r²SCAN+D3(BJ)-ATM gives Hf-site Ru (6-fold site) in Hf3Ge2 [No. 127] (site fraction 1/18) a DOS within ~0.4 eV of EF of 0.562 states/eV per atom. GGA-PBEsol predicts that Ti-site Ag in anti-CdI2-type dititanium monoxide (site fraction 1/18) has a ΔE_sub of 2.56 eV. AM05 predicts that Au3Yb7 [No. 186] has a DOS within ~0.4 eV of EF of 0.560 states/eV per atom. r²SCAN predicts that TiWNb2O8(0 1 0) [No. 65] (film 3.4 angstroms in thickness) has a calculated band gap of 0.00 eV. LDA+U gives a (001) film of ErTiGe (about 8 Å thick) a vacuum work function of 2.92 eV. rVV10 gives P substituting for S (3-fold site) in LiMn3S4F2 [P-3m1] (1 in 12) a DOS within ~0.4 eV of EF of 0.372 states/eV per atom, a near-EF spin polarization of 80.00 %, a net spin magnetisation per cell of 35.11 μB and a largest local spin magnetic moment μ_spin of 3.996 μB. HISS gives a (100) surface slab of InAg2Mg2 (thickness ≈ 8 Å, indices referred to the ordered cell) a vacuum work function of 3.84 eV. GGA-PBEsol gives La2MgN2 [No. 139] a DOS within ~0.4 eV of EF of 0.375 states/eV per atom.